First-principles data

Task: estimate the r²SCAN result for silicon carbide [F-43m] (uniaxial tension along [100] superimposed on a constant hydrostatic pressure of 4 GPa, other stress components relaxed, stress and strain relative to the hydrostatic state).
Answer: lateral strain ε_lat normal to the plane containing the load axis and [010] at 1% longitudinal tensile strain -0.3 %, lateral strain ε_lat normal to the plane containing the load axis and [010] at 2.5% longitudinal tensile strain -0.6 %, lateral strain ε_lat normal to the plane containing the load axis and [010] at 5% longitudinal tensile strain -1.1 %, lateral strain ε_lat normal to the plane containing the load axis and [010] at 7.5% longitudinal tensile strain -1.5 %, lateral strain ε_lat normal to the plane containing the load axis and [010] at 10% longitudinal tensile strain -1.9 % and lateral strain ε_lat normal to the plane containing the load axis and [010] at 12.5% longitudinal tensile strain -2.2 %

Task: estimate the r²SCAN result for an ordered alloy with Cd on 1 of 16 Mo sites in molybdenum [Im-3m] (neutral Mo₁₅Cd supercell, space group Pm-3m, uniaxial tension along [100], transverse stresses relaxed).
Answer: transverse strain ε_[010] under an applied tensile strain of 1% -0.3 %, transverse strain ε_[010] under an applied tensile strain of 2.5% -0.7 %, transverse strain ε_[010] under an applied tensile strain of 5% -1.4 %, transverse strain ε_[010] under an applied tensile strain of 7.5% -2.1 %, transverse strain ε_[010] under an applied tensile strain of 10% -2.9 % and transverse strain ε_[010] under an applied tensile strain of 11.2% -3.3 %

Q: What does r²SCAN give for an ordered alloy with Ir on 1 of 16 Cu sites in copper [Fm-3m] (neutral Cu₁₅Ir cell of space group Im-3m, uniaxial tension along [110], other stress components relaxed)?
A: The transverse strain ε_[001] under an applied tensile strain of 8.8% is -8.8 % and the transverse strain ε_[001] under an applied tensile strain of 10% is -10.6 %.

Q: What does r²SCAN give for TiO2 [P42/mnm] (rutile-type structure, in tension along [001], other stresses relaxed) (remark: past the first instability in r2SCAN)?
A: The lateral strain ε_lat normal to the plane containing the load axis and [100] at 45% longitudinal tensile strain is -8.3 %.